{"formula": "ordered Cu2ZnGeS2Te0.5Se1.5", "sg": "P1, #1", "xc": "PBEsol", "energy of mixing ΔE_mix (reference states: Cu2ZnGeS2Te2 and Cu2ZnGeS2Se2, both in space group C2) [meV per atom]": 6.101}